DFT results

PBEsol ΔSCF on r2SCAN+rVV10 geometries run on pristine Cu2O (111) facet, surface Cu atom (bonded to O, and to O of the adsorbate; 0.6 Å below the adsorbate-free surface's top heavy atom) beside intact adsorbed iPrOH, coverage 0.81 per nm² (remark: its lab check passed, but had no case like this; another termination may be more stable; the surface is metastable, as it has a lower form; includes a rearrangement of the slab; less sure for a transition metal in a compound) finished: core-level Cu 2p3/2 binding-energy shift (relative to the substrate's own line) = 0.27 eV